First-principles data

1. Cu4FeS4 in I-42m: DFT (PBEsol) formation energy -0.30 eV/atom
2. ordered NbW0.5Mo1.5 in Cmmm: vdW-DF3-opt2 (remark: doubtful: it includes the strain energy of another functional's geometry) formation energy -0.11 eV/atom
3. ordered HfCuSn0.5Si0.5As0.75P0.25 in Fmm2: HSE06 hybrid DFT (remark: doubtful: it includes the strain energy of another functional's geometry) formation energy -0.53 eV/atom
4. Zn3Ni2Pd2 in R-3m: DFT (PBEsol) formation energy -0.32 eV/atom
5. Pt2GeBi in Pbcm: r2SCAN meta-GGA formation energy -0.34 eV/atom
6. HfZrO4 in Pmn21: DFT-LDA (remark: doubtful: it includes the strain energy of another functional's geometry) formation energy -3.96 eV/atom
7. US2O9 in P-1: MACE-MPA-0 (machine-learned potential) formation energy -2.01 eV/atom
8. Sc3AsS in P21/m: HSE06 hybrid DFT (remark: doubtful: it includes the strain energy of another functional's geometry) formation energy -1.47 eV/atom